1. YSeS (P1): DFT (r2SCAN) elastic-constant Debye temperature T_D 289.5 K
2. Mn2CuAs2O8 (P-1, no. 2), (001) facet, 18.5 Å thin film: HSE12 electron affinity 3.93 eV
3. Sc2RuNi (P4/mmm): DFT (PBEsol) DOS near E_F (about ±0.4 eV) 0.434 states/eV per atom
4. Y4Al2O (I4/mmm), (100) surface, 9.1 Å film: MACE-MPA-0 (machine-learned potential) surface energy 0.92 J/m²
5. Cd3Hg2ZnSe6 (Pm, no. 6), As incorporated on the Se sublattice (site 5 of 6), 1/12 substitution: N12 (remark: doubtful) total spin magnetic moment of the cell 0.439 μB, maximum spin magnetic moment on a single atom 0.079 μB
6. Sc2InN, slab model of the (10-10) surface, ~14 Å thick, indexed on the ordered crystal's axes, outermost In replaced by Tl: DFT (LDA) work function 3.28 eV
7. jacobsite (MnFe2O4), Pt incorporated on the Fe sublattice, 1/8 substitution: hybrid DFT (HSE06) substitution energy E_sub 3.50 eV
8. InCu3O2 (Cmce, no. 64), (010) facet, 11.0 Å thin film: hybrid DFT (HSE06) E_vac − E_VBM 5.11 eV
9. Pd6Au3In2Sb (Immm, no. 71), (001) facet, 19.3 Å thin film: EV93 DOS near E_F (about ±0.2 eV) 0.458 states/eV per atom
10. As2S5 (C2/c, no. 15), I incorporated on the S sublattice (site 2 of 3), 1/20 substitution: rVV10 substitution energy E_sub 0.17 eV
11. Nb4GeC2Sb (P-6m2), (11-20) surface, 4.9 Å film: DFT (r2SCAN) work function 4.03 eV
12. TiFe4Zn (F-43m, no. 216), neutral vacancy on the Fe sublattice, 24-atom host supercell: v2-sregTM (remark: doubtful) DOS near E_F (about ±0.4 eV) 0.858 states/eV per atom, near-E_F spin polarization -28.76 %, total spin magnetic moment of the cell 26.3 μB, maximum spin magnetic moment on a single atom 2.257 μB
13. Mg2AgAlTe4 (I-42m, no. 121), Zn incorporated on the Al sublattice, 1/5 substitution: DFT (r2SCAN) unit cell dimension a 6.427 angstrom, cell parameter along the c axis 12.48 angstrom, mean dopant-site bond length (CN = 4) 2.645 angstrom, per-atom volume change ΔV/V_0 -0.180 %
14. Mg2Hg6SeSTe6 (Pm, no. 6): MACE-MPA-0 (machine-learned potential) E_f -0.40 eV per atom
15. ordered Sn0.25Ge0.75O2 (C2/m, no. 12), vanadium incorporated on the Ge sublattice (site 2 of 2), 1/9 substitution: DFT (LDA) total spin magnetic moment of the cell 1 μB, maximum spin magnetic moment on a single atom 1.061 μB
16. Nb2CSTe (P3m1, no. 156), freestanding sheet, 2-layer slab: r2SCAN+D3(BJ) avg. NN distance r_NN 2.407 angstrom, distance between the outermost atomic planes 15.13 angstrom, average spacing between neighboring layers 9.152 angstrom
17. LuPO4 (I41/a, no. 88), (001) facet, 5.5 Å thin film: HLE16 E_vac − E_VBM 9.03 eV
18. MgLa2Y (P4mm, no. 99): hybrid DFT (HSE06) (remark: doubtful: it includes the strain energy of another functional's geometry) E_f -0.05 eV per atom
19. Y2Al3 (Cmcm): PET-MAD-S 1.6 (machine-learned potential) mean atomic volume 22.7 A^3/atom
20. Ga2AlBAs4 (P-42m, no. 111): hybrid DFT (HSE06) computed largest gap near E_F 1.184 eV, computed energy gap between occupied and unoccupied states 1.184 eV
21. MgPt2Ga (Fmmm, no. 69): DFT (LDA) DOS near E_F (about ±0.4 eV) 0.252 states/eV per atom
22. Sr3Al2As4 (C2/c, no. 15), Ni incorporated on the Al sublattice, 1/8 substitution: r2SCAN+rVV10 total spin magnetic moment of the cell 1 μB, maximum spin magnetic moment on a single atom 0.863 μB
23. Y4Ir2Pd (R-3m, no. 166), (0001) facet, 15.6 Å thin film: DFT (r2SCAN) avg. NN distance r_NN 2.913 angstrom, film thickness (nucleus to nucleus) 13.84 angstrom, minimum interatomic distance 2.896 angstrom
24. Mg2Cd4Se5Te (P3m1, no. 156), Be incorporated on the Mg sublattice (next to 3 Se and 1 Te), 1/8 substitution: hybrid DFT (HSE06) (remark: doubtful: it includes the strain energy of another functional's geometry) substitution energy E_sub 1.78 eV